FeNi₂₄Ga₄Ge₃ (Pm3̄m) by DFT (r2SCAN) → volumetric mass density 9.22 g/cc, signed distance to the hull of all other phases (positive above) 7 meV atom⁻¹, cohesive energy of the solid 4.60 eV per atom, DOS at the Fermi level 0.62 per eV per atom